DFT results

formula & symmetry & method & result \\
\hline
CoNi2InB & P4/mmm & DFT (r2SCAN) & V$_{zz}$(Co) -3.54 ×10²¹ V/m²; asymmetry parameter of the electric field gradient at Co 0.00; modulus of the cobalt nuclear quadrupole coupling e²Qq/h 36.0 MHz; maximum cobalt nuclear quadrupole resonance (NQR) frequency 7.71 MHz; V$_{zz}$(Ni) -1.20 ×10²¹ V/m²; asymmetry parameter of the electric field gradient at Ni 0.59 \\
TlMnSn2Cl8 & P-1 & r2SCAN+U+rVV10 & V$_{zz}$(Tl) 8.19 ×10²¹ V/m²; asymmetry parameter of the electric field gradient at Tl 0.09; V$_{zz}$(Mn) -0.77 ×10²¹ V/m²; asymmetry parameter of the electric field gradient at Mn 0.90; modulus of the manganese nuclear quadrupole coupling e²Qq/h 6.18 MHz; maximum manganese nuclear quadrupole resonance (NQR) frequency 1.66 MHz \\
AsNiSe & P2$_1$3 & DFT (r2SCAN) & V$_{zz}$(Ni) -1.67 ×10²¹ V/m²; asymmetry parameter of the electric field gradient at Ni 0.00; modulus of the nickel nuclear quadrupole coupling e²Qq/h 6.55 MHz; maximum nickel nuclear quadrupole resonance (NQR) frequency 3.27 MHz; V$_{zz}$(As) 18.9 ×10²¹ V/m²; asymmetry parameter of the electric field gradient at As 0.00 \\
BaO$_2$ (barium dioxide) & Pnma & DFT (r2SCAN) & V$_{zz}$(Ba) -2.51 ×10²¹ V/m²; asymmetry parameter of the electric field gradient at Ba 0.97; modulus of the barium nuclear quadrupole coupling e²Qq/h 14.3 MHz; maximum barium nuclear quadrupole resonance (NQR) frequency 8.21 MHz \\
intermetallic ZrCuAu & I4mm & DFT (r2SCAN) & V$_{zz}$(Zr) 1.67 ×10²¹ V/m²; asymmetry parameter of the electric field gradient at Zr 0.00; modulus of the zirconium nuclear quadrupole coupling e²Qq/h 7.12 MHz; maximum zirconium nuclear quadrupole resonance (NQR) frequency 2.13 MHz; V$_{zz}$(Cu) 1.37 ×10²¹ V/m²; asymmetry parameter of the electric field gradient at Cu 0.00 \\
ordered In$_{0.25}$Ga$_{0.625}$Al$_{0.125}$ & P-1 & DFT (r2SCAN) & V$_{zz}$(In) -9.00 ×10²¹ V/m²; asymmetry parameter of the electric field gradient at In 0.09; modulus of the indium nuclear quadrupole coupling e²Qq/h 168 MHz; maximum indium nuclear quadrupole resonance (NQR) frequency 28.0 MHz; V$_{zz}$(Al) -2.39 ×10²¹ V/m²; asymmetry parameter of the electric field gradient at Al 0.13 \\
NiIrSi (nickel iridium silicide) & Pnma & DFT (r2SCAN) & V$_{zz}$(Ni) 2.06 ×10²¹ V/m²; asymmetry parameter of the electric field gradient at Ni 0.92; modulus of the nickel nuclear quadrupole coupling e²Qq/h 8.07 MHz; maximum nickel nuclear quadrupole resonance (NQR) frequency 4.57 MHz; V$_{zz}$(Si) 3.53 ×10²¹ V/m²; asymmetry parameter of the electric field gradient at Si 0.15 \\
Li$_2$BiIrO$_6$ (lithium bismuth iridium oxide) & R3 & DFT (r2SCAN) & V$_{zz}$(Bi) 5.47 ×10²¹ V/m²; asymmetry parameter of the electric field gradient at Bi 0.00; modulus of the bismuth nuclear quadrupole coupling e²Qq/h 55.9 MHz; maximum bismuth nuclear quadrupole resonance (NQR) frequency 9.31 MHz \\
ZrAgB & P-3m1 & DFT (r2SCAN) & V$_{zz}$(Zr) 4.67 ×10²¹ V/m²; asymmetry parameter of the electric field gradient at Zr 0.00; modulus of the zirconium nuclear quadrupole coupling e²Qq/h 19.9 MHz; maximum zirconium nuclear quadrupole resonance (NQR) frequency 5.96 MHz; V$_{zz}$(Ag) 1.20 ×10²¹ V/m²; asymmetry parameter of the electric field gradient at Ag 0.00 \\
Ba$_2$AgAuP$_2$ (barium silver gold phosphide) & P-6m2 & r2SCAN+rVV10 & V$_{zz}$(Ba) -4.37 ×10²¹ V/m²; asymmetry parameter of the electric field gradient at Ba 0.00; modulus of the barium nuclear quadrupole coupling e²Qq/h 24.9 MHz; maximum barium nuclear quadrupole resonance (NQR) frequency 12.5 MHz; V$_{zz}$(Ag) 25.6 ×10²¹ V/m²; asymmetry parameter of the electric field gradient at Ag 0.00 \\
CCaGeY$_2$ & P4/mmm & DFT (r2SCAN) & V$_{zz}$(Ge) 3.16 ×10²¹ V/m²; asymmetry parameter of the electric field gradient at Ge 0.00; modulus of the germanium nuclear quadrupole coupling e²Qq/h 15.0 MHz; maximum germanium nuclear quadrupole resonance (NQR) frequency 2.50 MHz; V$_{zz}$(C) 0.42 ×10²¹ V/m²; asymmetry parameter of the electric field gradient at C 0.00 \\
C10H14ClN5O4 & P21/m & r2SCAN+rVV10 & V$_{zz}$(Cl) 3.33 ×10²¹ V/m²; asymmetry parameter of the electric field gradient at Cl 0.48; modulus of the chlorine nuclear quadrupole coupling e²Qq/h 6.58 MHz; maximum chlorine nuclear quadrupole resonance (NQR) frequency 3.42 MHz \\